First-principles data

## KNaTaNbO6 [Pmmm]
revPBE results
remark: doubtful: the cell and its end members may not have kept one structure
excess enthalpy over a mechanical mixture of P4/mmm K2TaNbO6 and P4/mmm Na2TaNbO6: 1.828 meV per atom